DFT results

* BCl3 adsorbed on Ru(0001), with a quarter layer of O in hcp hollows (2×2), coverage 0.99 per nm², intact: vdW-DF2 (remark: not checked against measurements; at best metastable, as a reacted form is lower in r2SCAN+rVV10) E_ads (negative for stable adsorption) -0.08 eV
* atomically adsorbed chlorine on SiCl-covered CoSi2(111) (Si-terminated, initial SiCl coverage 5.4/nm²), surface cell area 1.12 nm²: optB88-vdW//rev-vdW-DF2 (remark: the same calculation in rev-vdW-DF2 missed its lab check on clean surfaces) adsorption energy (negative values indicate binding) -2.99 eV, change in adsorption energy relative to the clean surface (positive = weaker binding) 0.17 eV
* SiMe3(NMe2) adsorbed on bare Si(100), with buckled dimers (p(2×2)), molecular adsorption, coverage 0.85 nm⁻²: ωB97M-V//r2SCAN+rVV10 (remark: the same calculation in r2SCAN+rVV10 missed its lab check) E_ads (negative for stable adsorption) -1.92 eV
* Hf(NEt2)4 adsorbed on hydroxylated anatase TiO2(001), with 4.7 terminal OH per nm², molecular adsorption, coverage 0.39 nm⁻²: HSE06-D3//r2SCAN+rVV10 (remark: not checked against measurements; the gap nearly closes, so it's sensitive to the cell and method; the real surface's reconstruction is left out; at best metastable, as a reacted form is lower in r2SCAN+rVV10) E_ads (negative for stable adsorption) -1.22 eV
* Si2Cl6 adsorbed on hydroxylated monoclinic HfO2(-111), with 2.3 terminal OH and 2.3 bridging OH per nm², coverage 0.76 per nm², intact: rev-vdW-DF2//r2SCAN+rVV10 (remark: not checked against measurements; partly dissociated, with a bond stretched by over 18%; at best metastable, as a reacted form is lower in r2SCAN+rVV10) E_ads (negative for stable adsorption) -1.51 eV
* SiBr2(CH3)2/W(110): rev-vdW-DF2 (remark: this method missed its lab check) adsorption energy (negative values indicate binding) -0.90 eV, formation energy w.r.t. CH4(g) + SiH4(g) + HBr(g) + H2(g) -2.26 eV
* atomic H adsorbed on hydroxylated monoclinic ZrO2(-111), with 2.3 terminal OH, 2.3 bridging OH and 2.3 H2O per nm², adsorbate loading of 0.75 per nm²: RPBE-D3//r2SCAN+rVV10 (remark: not checked against measurements) E_ads (negative for stable adsorption) -0.74 eV, Ead referenced to 0.5 H2 1.55 eV
* GaEt3 adsorbed on α-cristobalite SiO2(101) with 4.9 Si-CH3 per nm², coverage 0.61 per nm², intact: RPBE-D3//r2SCAN+rVV10 (remark: not checked against measurements) E_ads (negative for stable adsorption) -0.58 eV